First-principles data

r²SCAN+rVV10//rev-vdW-DF2 gives the reaction Mo(acac)3* + H* → Mo(acac)2* + Hacac* on Mo(110) (Hacac: acetylacetone (enol), acac: acetylacetonate) (remark: the same calculation in rev-vdW-DF2 missed its lab check; the saddle is only one stage's, and another may be higher; a much lower path may exist; DFT didn't follow the whole path) an Ea relative to separately adsorbed reactants of 2.52 eV.
rev-vdW-DF2 gives cyclo[C(C(C)(CH))CCC(CH3)(O)CHCH]_ad + O_ad → cyclo[C(C(C)2)CCC(CH3)(O)CHCH]_ad + OH_ad on the (10-11) surface of Ru (remark: this method missed its lab check) an Ea relative to separately adsorbed reactants of 1.90 eV.